According to ωB97M-V/SMD//B3LYP-D4 with no outer waters, [WO2(C2H2O3)(OH)2]²⁻ dissolved in water (distorted octahedral, singlet, ligand bound by 1 alcohol O and 1 carboxyl O; ligand, in any protonation state: glycolate) has a bond order (Wiberg) of W with the ligand's alcohol O of 0.57, a WBI(W–O_carboxyl) of 0.25, a tungsten–oxo Wiberg bond order (WBO) of 1.54 and a WBI of the W–O(hydroxide) bond of 0.65.